HSE06 hybrid DFT run on Ir3Ba2O9 (I23), iron at the iridium position (Fe(Ir)), 1 of 6 replaced (remark: doubtful: the cell isn't fully relaxed) finished: DOS within ~0.4 eV of EF = 0.037 states/eV per atom, spin polarization near the Fermi level = -65.43 %, net spin magnetic moment per cell = 1 μ_B, maximum local spin moment = 3.936 μ_B